Simulation summary

## CH2CHCH2* → CH2CCH2* + H* on Ni-precovered, Si-terminated NiSi2(111) (15.6 Ni/nm²), periodic surface cell of 1.15 square nanometres
r2SCAN+rVV10//rev-vdW-DF2 results
remark: not checked against measurements
surface reaction energy ΔE, each adsorbate in its own cell: 0.86 eV

## outward diffusion of nitrogen at the Mo/Si-terminated tetragonal MoSi2(110) surface, most weakly bound atom of a 9.3 atoms/nm² N adlayer (5 per cell), the rest remaining adsorbed, from its most stable site at a depth of 2.15–4.3 Å to its most stable subsurface site within 2.15 Å of the surface
RPBE + harmonic transition-state theory on rescaled rev-vdW-DF2 geometries and vibrations results
remark: not checked against measurements; the layer reconstructs the surface, and other reconstructions may be lower
log₁₀[k(200 °C)/s⁻¹]: 4.5
log₁₀[k(300 °C)/s⁻¹]: 6.0
log₁₀[k(400 °C)/s⁻¹]: 7.1

## monoclinic HfO2 (#14), Va_{O}-Nb_{Hf} pair, charge -1, spin 1, on the O site with 4 Hf at a mean 2.20 Å, about C1 symmetry, nucleus: O with 3 Hf at 2.14 to 2.17 Å and 1 Nb at 2.24 Å, 2.24 Å from the atom with the most spin
PBEsol on HSE06 geometries results
¹⁷O isotropic hyperfine coupling constant: 1.37 MHz
¹⁷O anisotropic hfi parameter (A∥ − a)/2: 1.91 MHz
N↑ − N↓ in the atom's Voronoi cell: 0.070 electrons

## gaseous Zr(NMe2)3(OSiH3)⁺, doublet, cation of: tris(dimethylamido)(siloxo)zirconium
ωB97X-D3(BJ) results
stockholder (Hirshfeld) charge on Zr: 0.79 e
minimum Hirshfeld fragment charge q(NMe₂) of one dimethylamido ligand: -0.01 e
max. Hirshfeld charge per NMe₂ ligand: 0.40 e
Hirshfeld charge on the siloxo ligand: -0.20 e
Hirshfeld spin population ρ_spin(Zr): -0.01
minimum Hirshfeld spin population on a single dimethylamido ligand: 0.02